When W4Ti3 (R3m) is calculated with PBEsol, the elastic modulus C33 is 341.9 GPa, the elastic modulus C44 is 71.82 GPa, the Poisson's ratio (Voigt–Reuss–Hill average) is 0.339, the polycrystalline longitudinal sound velocity is 4.931 km/s, the polycrystalline transverse sound velocity is 2.435 km/s and the elastic Debye temperature θ_D is 325.3 K.
When MgY2ScAs (P4/mmm) is calculated with PBEsol, the elastic modulus C33 is 137.4 GPa, the elastic modulus C44 is 21.87 GPa, the Poisson's ratio (Voigt–Reuss–Hill average) is 0.256, the polycrystalline longitudinal sound velocity is 5.250 km/s, the polycrystalline transverse sound velocity is 3.005 km/s and the elastic Debye temperature θ_D is 323.2 K.
We ran PBEsol on NbRh2Al3 (P4/mmm) and found that its elastic modulus C33 is 249.9 GPa, its elastic modulus C44 is 124.5 GPa, its Poisson's ratio (Voigt–Reuss–Hill average) is 0.285, its polycrystalline longitudinal sound velocity is 6.474 km/s, its polycrystalline transverse sound velocity is 3.548 km/s and its elastic Debye temperature θ_D is 486.2 K.
We ran PBEsol on CsLiCdF6 (P312) and found that its elastic modulus C33 is 33.11 GPa, its elastic modulus C44 is 10.45 GPa, its Poisson's ratio (Voigt–Reuss–Hill average) is 0.349, its polycrystalline longitudinal sound velocity is 3.008 km/s, its polycrystalline transverse sound velocity is 1.449 km/s and its elastic Debye temperature θ_D is 185.0 K.
When Ti3TaZn2 (P-3m1) is calculated with HSE06, the elastic modulus C33 is 235.3 GPa, the elastic modulus C44 is 65.81 GPa, the Poisson's ratio (Voigt–Reuss–Hill average) is 0.296, the polycrystalline longitudinal sound velocity is 5.293 km/s, the polycrystalline transverse sound velocity is 2.847 km/s and the elastic Debye temperature θ_D is 374.6 K.
We ran PBEsol on LaPt2Sn (R-3m) and found that its elastic modulus C33 is 106.5 GPa, its elastic modulus C44 is 27.70 GPa, its ħω_p (directional average) is 5.527 eV, its basal-plane Drude plasma energy ħω_p is 6.117 eV, its ω_p ∥ c is 4.098 eV and its mean ρ_0 × λ over crystal directions is 12.33 10⁻¹⁶ Ω m².
We ran PBEsol on TiZrV2N4 (P3m1) and found that its elastic modulus C33 is 528.3 GPa, its elastic modulus C44 is 109.9 GPa and its Poisson's ratio (Voigt–Reuss–Hill average) is 0.368.
When LiCu6In (P-6m2) is calculated with PBEsol, the elastic modulus C33 is 231.0 GPa, the elastic modulus C44 is 37.76 GPa, the Poisson's ratio (Voigt–Reuss–Hill average) is 0.334, the polycrystalline longitudinal sound velocity is 4.650 km/s, the polycrystalline transverse sound velocity is 2.324 km/s and the elastic Debye temperature θ_D is 332.6 K.
When HfNi4 (I4/m) is calculated with HSE06, the elastic modulus C33 is 231.7 GPa, the elastic modulus C44 is 82.89 GPa, the Poisson's ratio (Voigt–Reuss–Hill average) is 0.382, the polycrystalline longitudinal sound velocity is 4.756 km/s, the polycrystalline transverse sound velocity is 2.079 km/s and the elastic Debye temperature θ_D is 302.6 K.
We ran PBEsol on MgHgZn2Se4 (I-42m) and found that its elastic modulus C33 is 77.32 GPa, its elastic modulus C44 is 27.58 GPa, its Poisson's ratio (Voigt–Reuss–Hill average) is 0.340, its polycrystalline longitudinal sound velocity is 3.842 km/s, its polycrystalline transverse sound velocity is 1.890 km/s and its elastic Debye temperature θ_D is 216.8 K.
When Ti3Ru4Ir (R-3m) is calculated with PBEsol, the elastic modulus C33 is 398.8 GPa, the elastic modulus C44 is 92.68 GPa, the Poisson's ratio (Voigt–Reuss–Hill average) is 0.355, the polycrystalline longitudinal sound velocity is 5.749 km/s, the polycrystalline transverse sound velocity is 2.729 km/s and the elastic Debye temperature θ_D is 378.5 K.
When SrRu2GeAs (I4mm) is calculated with HISS, the elastic modulus C33 is 106.7 GPa, the elastic modulus C44 is 60.67 GPa, the Poisson's ratio (Voigt–Reuss–Hill average) is 0.184, the polycrystalline longitudinal sound velocity is 4.931 km/s, the polycrystalline transverse sound velocity is 3.069 km/s and the elastic Debye temperature θ_D is 378.8 K.
When BaAuGaSn2 (I4mm) is calculated with PBEsol, the elastic modulus C33 is 89.30 GPa, the elastic modulus C44 is 38.24 GPa, the ħω_p (directional average) is 5.009 eV, the basal-plane Drude plasma energy ħω_p is 5.568 eV, the ω_p ∥ c is 3.644 eV and the mean ρ_0 × λ over crystal directions is 17.55 10⁻¹⁶ Ω m².
We ran PBEsol on Hf3Ta2NbC6 (P-3m1) and found that its elastic modulus C33 is 538.2 GPa, its elastic modulus C44 is 239.2 GPa, its Poisson's ratio (Voigt–Reuss–Hill average) is 0.205, its polycrystalline longitudinal sound velocity is 6.748 km/s, its polycrystalline transverse sound velocity is 4.109 km/s and its elastic Debye temperature θ_D is 598.1 K.
We ran vdW-DF2 on Lu2RuAgC (P4/mmm) and found that its elastic modulus C33 is 322.2 GPa, its elastic modulus C44 is 32.97 GPa, its Poisson's ratio (Voigt–Reuss–Hill average) is 0.292, its polycrystalline longitudinal sound velocity is 4.209 km/s, its polycrystalline transverse sound velocity is 2.280 km/s and its elastic Debye temperature θ_D is 281.7 K.
When CsNaCd2Sb2 (P-3m1) is calculated with PBEsol, the elastic modulus C33 is 29.00 GPa, the elastic modulus C44 is 13.55 GPa, the Poisson's ratio (Voigt–Reuss–Hill average) is 0.251, the polycrystalline longitudinal sound velocity is 2.941 km/s, the polycrystalline transverse sound velocity is 1.697 km/s and the elastic Debye temperature θ_D is 177.6 K.